DFT results

DFT-PBEsol predicts that the (110) C2HfTa surface in #129 (11.3 Å film) has an E_vac − E_F of 3.58 eV.
DFT-PBEsol gives the (110) Sc8Y surface in #139 (13.8 Å film) an E_vac − E_F of 2.89 eV.
DFT-r2SCAN predicts that a neutral selenium-site vacancy in a sheet of Hf5S8Se2 (30-atom cell) has an E_vac − E_F of 4.84 eV.
DFT-r2SCAN gives a film with its surfaces parallel to the (101) planes of GaRuSr (about 8 Å thick (on the ordered crystal's own axes), with Ge for the outermost Ga) an E_vac − E_F of 3.67 eV.
DFT (LDA) gives the (111) Ga3Y surface in #221 (7.3 Å film) an E_vac − E_F of 3.93 eV.
DFT-r2SCAN gives a film with its surfaces parallel to the (100) planes of Ga3Mn2Ti (about 8 Å thick ({110} on the underlying tetragonal axes), with Zn for the outermost Ga) (remark: doubtful) an E_vac − E_F of 4.31 eV.
v2-sregTM gives the (100) surface of AuAg in Pmma (11.9 Å film) an E_vac − E_F of 4.84 eV.
DFT-HSE06 gives a (10-10) film of Mg3Y3Ir2Au (about 13 Å thick (on the ordered crystal's own axes), with Sc for the outermost Y) an E_vac − E_F of 3.21 eV.
HISS gives a (110) film of LaCoPdP2 (about 8 Å thick ({100} on the underlying tetragonal axes), with Ni for the outermost Co) an E_vac − E_F of 4.14 eV.
DFT-HSE06 gives the (100) surface of CaCoSi in P4/nmm (5.8 Å film) an E_vac − E_F of 2.82 eV.
DFT-r2SCAN gives the (100) La2NTe surface in #129 (9.4 Å film) an E_vac − E_F of 2.39 eV.
WC predicts that the (001) surface of BaPdGe in P213 (10.1 Å film) has an E_vac − E_F of 2.55 eV.
PBEsol+SOC gives the (110) surface of CrNi5 in P4/mmm (5.2 Å film) (remark: doubtful) an E_vac − E_F of 4.90 eV.
r²SCAN+rVV10 gives the (001) CoGe surface in #62 (9.1 Å film) an E_vac − E_F of 4.69 eV.
DFT-HSE06 gives the (10-10) Au2GaMg surface in #194 (7.6 Å film) an E_vac − E_F of 4.37 eV.
DFT-HSE06 predicts that the (001) surface of AgCu4 in C2/m (4.1 Å film) has an E_vac − E_F of 4.15 eV.
DFT (LDA) gives the (001) IrPTe surface in #14 (9.1 Å film) an E_vac − E_F of 4.92 eV.
HSE12s gives the (100) Mg3Rh2Zn4 surface in #12 (8.3 Å film) an E_vac − E_F of 3.70 eV.
DFT-PBEsol gives the (10-10) AlMgY surface in #189 (6.3 Å film) an E_vac − E_F of 3.07 eV.
DFT-r2SCAN predicts that the (100) CoFePd2 surface in #139 (7.5 Å film) has an E_vac − E_F of 4.61 eV.
DFT-PBEsol gives the (001) surface of MoGe2O6 in C2/c (7.9 Å film) an E_vac − E_F of 5.28 eV.
r²SCAN+rVV10 gives the (010) GeSi2Ti2V surface in #65 (4.3 Å film) an E_vac − E_F of 3.81 eV.
DFT-r2SCAN gives a film with its surfaces parallel to the (110) planes of Au3Pt (about 8 Å thick ({100} on the underlying cubic axes), with Cu for the outermost Au) an E_vac − E_F of 4.67 eV.
DFT-PBEsol gives a neutral Sc-on-Br antisite in a sheet of ScOBr (24-atom cell) (remark: doubtful) an E_vac − E_F of 2.87 eV.
DFT-PBEsol predicts that a film with its surfaces parallel to the (101) planes of Pd4Si (about 9 Å thick) has an E_vac − E_F of 4.87 eV.
DFT (LDA) predicts that the (010) Au3In5Sb surface in #44 (13.9 Å film) has an E_vac − E_F of 4.29 eV.
DFT-r2SCAN gives a (0001) film of Co2AlGe2 (about 9 Å thick (on the ordered crystal's own axes), with Sn for the outermost Ge) an E_vac − E_F of 4.21 eV.
DFT-r2SCAN gives the (110) In2SbTe surface in #123 (12.2 Å film) an E_vac − E_F of 4.44 eV.
r²SCAN+SOC gives the (110) PdY3Zn2 surface in #123 (9.9 Å film) an E_vac − E_F of 3.34 eV.
DFT-r2SCAN gives a film with its surfaces parallel to the (001) planes of AlCuV (about 8 Å thick, with Mn for the outermost Cu) an E_vac − E_F of 3.73 eV.
DFT-PBEsol predicts that the (010) Pd3Ti2 surface in #63 (4.7 Å film) has an E_vac − E_F of 4.45 eV.
optB86b-vdW predicts that a film with its surfaces parallel to the (110) planes of AlCuPdZn (about 11 Å thick) has an E_vac − E_F of 4.91 eV.